Calculations on tantala [Pmm2, #25] (-1.6% uniaxial strain along [010]) with DFT-PBE yield a strain-induced change in total energy of 2.384 meV atom⁻¹ and a uniaxial tensile stress (negative in compression) of -3.561 GPa.
Calculations on Ti2CuAl [P4/mmm] with DFT-r2SCAN yield a magnetic moment of 0.4 μB/atom.